Calculated properties

formula & space group & theory & result \\
\hline
tetragonal SrVAlS$_{4}$ & #125 & HSE06 hybrid DFT & mass per unit volume 2.875 g/cm^3; average nearest-neighbour interatomic distance 2.393 Å; a 7.484 Å; lattice constant c 6.059 Å; mean bond length between the V site and its 4 nearest neighbours 2.330 Å \\
tetragonal Sn$_{2}$Cd$_{2}$S$_{3}$Te & #99 & DFT (PBEsol) & formation enthalpy -0.36 eV/atom \\